crystal & space group & system & theory & result \\
\hline
SrNi₂As₂ & No. 139 & -1.5% (100) biaxial strain & OFR2 & electronic density of states near the Fermi level (within about 0.2 eV) 0.601 states/eV per atom; total energy per atom referenced to zero strain 4.231 meV atom⁻¹; mean in-plane stress σ∥ (positive = tensile) -2.326 GPa \\
Ta₂WVC₄ & No. 65 & - & DFT-r2SCAN & electronic density of states near the Fermi level (within about 0.2 eV) 0.432 states/eV per atom \\
InGeAlTe₃ & No. 156 & - & DFT (LDA) & electronic density of states near the Fermi level (within about 0.2 eV) 0.237 states/eV per atom \\
Sc₂HfInC & No. 123 & uniaxially strained by +1.5% along [110], zero transverse strain & HISS+SOC & electronic density of states near the Fermi level (within about 0.2 eV) 0.323 states/eV per atom; total energy per atom referenced to zero strain 3.154 meV atom⁻¹; applied uniaxial stress (σ > 0 for tension) 3.603 GPa \\
Au2CdGeTe4 & I-42m & on the lattice of Au2CdSiTe4 & DFT-HSE06 & electronic density of states near the Fermi level (within about 0.2 eV) 0.014 states/eV per atom \\
Mo₂IrNi & No. 47 & - & DFT-r2SCAN & electronic density of states near the Fermi level (within about 0.2 eV) 0.700 states/eV per atom; Fermi velocity averaged over the Fermi surface 3.936 10⁵ m/s; Drude plasma energy ħω_p averaged over directions 5.509 eV; orientationally averaged ρλ figure of merit 9.179 10⁻¹⁶ Ω m² \\
PdTe2 & P-3m1 & - & DFT-HSE06 & electronic density of states near the Fermi level (within about 0.2 eV) 0.379 states/eV per atom; Fermi velocity averaged over the Fermi surface 7.094 10⁵ m/s \\
TiPd2Cu & I4/mmm & on the lattice of HfPd2Cu & DFT-r2SCAN & electronic density of states near the Fermi level (within about 0.2 eV) 0.505 states/eV per atom; Fermi velocity averaged over the Fermi surface 3.985 10⁵ m/s; Drude plasma energy ħω_p averaged over directions 4.017 eV; ħω_p,ab 3.789 eV; orientationally averaged ρλ figure of merit 14.03 10⁻¹⁶ Ω m²; in-plane ρλ product 16.09 10⁻¹⁶ Ω m² \\
InGaNSb & No. 31 & - & DFT-PBEsol & electronic density of states near the Fermi level (within about 0.2 eV) 0.188 states/eV per atom; G_Hill 30.18 GPa; E_Hill 80.02 GPa; Poisson's ratio (Voigt–Reuss–Hill average) 0.326; polycrystalline longitudinal sound velocity 4.285 km/s; vt (polycrystal) 2.179 km/s \\
TiPt₂Ga & No. 194 & - & DFT-PBEsol & electronic density of states near the Fermi level (within about 0.2 eV) 0.522 states/eV per atom; G_Hill 58.89 GPa; E_Hill 161.0 GPa; elastic tensor component C11 314.6 GPa; elastic tensor component C12 164.0 GPa; elastic tensor component C13 131.4 GPa \\
AuAg₄ & No. 71 & - & SCAN+rVV10 & electronic density of states near the Fermi level (within about 0.2 eV) 0.232 states/eV per atom \\
Ti₂Ag & No. 139 & [100] axis strained uniaxially by -1% & DFT-HSE06 & electronic density of states near the Fermi level (within about 0.2 eV) 0.402 states/eV per atom; Fermi velocity averaged over the Fermi surface 5.120 10⁵ m/s; total energy per atom referenced to zero strain 0.641 meV atom⁻¹; applied uniaxial stress (σ > 0 for tension) -1.433 GPa \\
Nb₂VMo & No. 216 & - & DFT-r2SCAN & electronic density of states near the Fermi level (within about 0.2 eV) 1.173 states/eV per atom; Fermi velocity averaged over the Fermi surface 4.982 10⁵ m/s \\
Ge₃Se & No. 63 & - & HSEsol & electronic density of states near the Fermi level (within about 0.2 eV) 0.348 states/eV per atom \\
La₂CP₃ & No. 44 & - & DFT-r2SCAN & electronic density of states near the Fermi level (within about 0.2 eV) 0.365 states/eV per atom \\
Hf₂PdCu₂ & No. 139 & - & HSE03 & electronic density of states near the Fermi level (within about 0.2 eV) 0.774 states/eV per atom \\
Ti₂RuPtGa₂ & No. 187 & - & DFT-PBEsol & electronic density of states near the Fermi level (within about 0.2 eV) 0.568 states/eV per atom; G_Hill 50.36 GPa; E_Hill 138.5 GPa; elastic tensor component C11 314.4 GPa; elastic tensor component C12 181.2 GPa; elastic tensor component C13 101.7 GPa \\
CoMn7 & Fm-3m & on the lattice of CoNi7 & DFT-PBEsol & electronic density of states near the Fermi level (within about 0.2 eV) 1.326 states/eV per atom; spin polarization ratio near the Fermi energy 1.71 %; maximum local spin moment 0.983 μ_B \\
TiAl2 & Cmmm & -3% biaxial strain in the (100) plane, other dimensions held & DFT-PBEsol & electronic density of states near the Fermi level (within about 0.2 eV) 0.440 states/eV per atom; total energy per atom referenced to zero strain 25.99 meV atom⁻¹; mean in-plane stress σ∥ (positive = tensile) -9.564 GPa \\
Y₂Fe₄Si₃Ge & No. 38 & +2.4% (001) biaxial strain & DFT-PBEsol & electronic density of states near the Fermi level (within about 0.2 eV) 0.795 states/eV per atom; total energy per atom referenced to zero strain 12.45 meV atom⁻¹; mean in-plane stress σ∥ (positive = tensile) 5.916 GPa \\
V₃Al & No. 123 & -1.6% (100) biaxial strain & LAK & electronic density of states near the Fermi level (within about 0.2 eV) 0.711 states/eV per atom; Fermi velocity averaged over the Fermi surface 2.903 10⁵ m/s \\
Mo3Nb & Cmcm & on the lattice of Ta3Nb & r2SCAN-L & electronic density of states near the Fermi level (within about 0.2 eV) 0.529 states/eV per atom \\
Ta₂Ge & No. 140 & - & DFT-HSE06 & electronic density of states near the Fermi level (within about 0.2 eV) 0.439 states/eV per atom \\
V₄Ge₃Sn & No. 160 & - & DFT-PBEsol & electronic density of states near the Fermi level (within about 0.2 eV) 0.925 states/eV per atom \\
AgGeSb & No. 186 & fixed NaGeSb cell & DFT-PBEsol & electronic density of states near the Fermi level (within about 0.2 eV) 0.377 states/eV per atom \\
NbWSbP & No. 44 & - & DFT-PBEsol & electronic density of states near the Fermi level (within about 0.2 eV) 0.425 states/eV per atom; Fermi velocity averaged over the Fermi surface 4.675 10⁵ m/s; G_Hill 76.48 GPa; E_Hill 201.1 GPa; Drude plasma energy ħω_p averaged over directions 3.978 eV; orientationally averaged ρλ figure of merit 16.35 10⁻¹⁶ Ω m² \\
InP & P-6m2 & - & DFT (LDA) & electronic density of states near the Fermi level (within about 0.2 eV) 0.474 states/eV per atom; Fermi velocity averaged over the Fermi surface 8.814 10⁵ m/s; relative energy vs. the sphalerite-type polymorph 348.2 meV atom⁻¹ \\
Nb₃In & No. 223 & -1% (110) biaxial strain & DFT-HSE06 & electronic density of states near the Fermi level (within about 0.2 eV) 1.099 states/eV per atom; total energy per atom referenced to zero strain -1.567 meV atom⁻¹; mean in-plane stress σ∥ (positive = tensile) 0.043 GPa \\
CdZnOS & No. 129 & - & DFT-HSE06 & electronic density of states near the Fermi level (within about 0.2 eV) 0.087 states/eV per atom \\
Y₂Pt₂Te & No. 187 & - & DFT-HSE06 & electronic density of states near the Fermi level (within about 0.2 eV) 0.720 states/eV per atom \\
TaMo3 & Fm-3m & - & DFT-HSE06 & electronic density of states near the Fermi level (within about 0.2 eV) 0.388 states/eV per atom; Fermi velocity averaged over the Fermi surface 8.760 10⁵ m/s \\
Ta₄C & No. 141 & - & DFT-HSE06 & electronic density of states near the Fermi level (within about 0.2 eV) 0.310 states/eV per atom \\